crystal & space group & functional & result & experiment \\
\hline
monoclinic Nb$_{3}$In$_{6}$Si & P2/m & DFT-r2SCAN & density 7.79 g/cm³; energy above competing phases 111 meV/atom; cohesive energy 3.98 eV/atom; states at Fermi level 0.42 per eV per atom & - \\
monoclinic TaN$_{2}$ & C2/m & DFT-r2SCAN & density 8.45 g/cm³; energy above competing phases 86 meV/atom; cohesive energy 6.89 eV/atom; states at Fermi level 0.14 per eV per atom & - \\
orthorhombic Ag$_{2}$MgO$_{2}$ & P2$_{1}$2$_{1}$2 & DFT-r2SCAN & density 6.34 g/cm³; energy above competing phases 92 meV/atom; cohesive energy 3.81 eV/atom & - \\
monoclinic Cs$_{4}$Li$_{2}$Cu$_{5}$AlF$_{24}$ & P2/m & r2SCAN+U & density 4.35 g/cm³; energy above competing phases 1 meV/atom & - \\
CaBeSi & P4/nmm & DFT-r2SCAN & density 2.35 g/cm³; energy above competing phases 78 meV/atom; cohesive energy 3.86 eV/atom; states at Fermi level 0.09 per eV per atom & - \\
orthorhombic In$_{4}$B & Cmmm & DFT-r2SCAN & density 6.91 g/cm³; cohesive energy 3.09 eV/atom; states at Fermi level 0.38 per eV per atom & - \\
cubic Ag$_{2}$TaSbO$_{6}$ & P23 & r2SCAN+rVV10 & density 7.43 g/cm³; energy above competing phases 87 meV/atom; cohesive energy 5.10 eV/atom & - \\
hexagonal MgVMo$_{3}$N$_{6}$ & P-6c2 & DFT-r2SCAN & density 6.72 g/cm³; energy above competing phases 1 meV/atom; cohesive energy 5.60 eV/atom; states at Fermi level 0.06 per eV per atom & - \\
tetragonal LaAgRuO$_{4}$ & P4/mmm & DFT-r2SCAN & density 6.55 g/cm³; energy above competing phases 271 meV/atom; cohesive energy 5.17 eV/atom & - \\
chalcopyrite MgSiN$_{2}$ & I-42d & DFT-r2SCAN & density 3.17 g/cm³; energy above competing phases 33 meV/atom; cohesive energy 5.32 eV/atom & MgSiN2 (Pna21): density 3140 kg/m³ (ceramic, 300 K) \\
monoclinic NiFeSe$_{4}$ & P2/m & DFT-r2SCAN & density 6.76 g/cm³; energy above competing phases 25 meV/atom; cohesive energy 3.54 eV/atom & - \\
Co3Rh & P63/mmc & DFT-r2SCAN & density 9.98 g/cm³; energy above competing phases 19 meV/atom; cohesive energy 4.90 eV/atom; states at Fermi level 0.71 per eV per atom & - \\